Calculated properties

Calculations on monoclinic In₅Se (C2/m, no. 12) with r²SCAN yield a mean Bader charge (In) of 0.19 e and a mean Bader charge (Se) of -0.95 e.

With r²SCAN, we obtain for K4YAc3O8 (R-3m) a nearest neighbours (Y–O) of 2.37 Å, a nearest neighbours (Ac–O) of 2.51 Å and a nearest neighbours (K–O) of 2.85 Å.

With r2SCAN+U+rVV10, we obtain for triclinic V₃(P₂O₇)₂ (P1̄, no. 2) a formation energy of -2.42 eV/atom.

Calculations on tetragonal Hf₂FeZn (P4/mmm, no. 123) with r²SCAN yield a states at Fermi level with spin-orbit coupling of 0.53 per eV per atom and a cohesive energy with spin-orbit coupling of 4.70 eV/atom.

Calculations on monoclinic KNaAgF₆ (C2, no. 5) with r²SCAN yield a mean electron effective mass of 39.00 m_e.

Calculations on tetragonal ZrMnCo₂Ir₂Al₂ (P4̄m2, no. 115) with r²SCAN yield a states at the Fermi level of 0.18 per eV per atom.

Calculations on tetragonal LaNiRh₂B (P4/mmm, no. 123) with r²SCAN yield a field gradient Vzz (Ni) of 1.21 ×10²¹ V/m², a field gradient's asymmetry (Ni) of 0.00, a quadrupole coupling size (Ni) of 4.75 MHz, a highest NQR line (Ni) of 2.37 MHz, a field gradient Vzz (Rh) of -6.57 ×10²¹ V/m² and a field gradient's asymmetry (Rh) of 0.17.

With r2SCAN+rVV10, we obtain for orthorhombic CaMgSe₂ (Cmcm, no. 63) a volume of 25.2 Å³/atom.